formula & case & theory & remark & Zr 3d core-level shift with respect to the mean binding energy in the interior of a-ZrO$_{2}$ without the defect [eV] & initial-state Zr 3d CLS vs. the mean line of the defect-free a-ZrO$_{2}$ interior [eV] & ΔBE(Zr 3d), final-state component, w.r.t. avg. BE inside defect-free a-ZrO$_{2}$ [eV] \\
\hline
a-ZrO$_{2}$-coated a-Al$_{2}$O$_{3}$ & Zr atom (bonded to 7 O at 2.21 to 2.67 Å and 1 Zr at 3.68 Å; 2.0 Å from the defect's centre; 2.4 Å into the amorphous ZrO2 from the interface) at an O vacancy (charge -2; 4.2 Å into the amorphous ZrO2 from the interface) in a stack & PBEsol ΔSCF on HSE06 geometries & atoms' shifts narrowly missed their lab check; one small model of the interface & -1.72 & -0.68 & -1.04 \\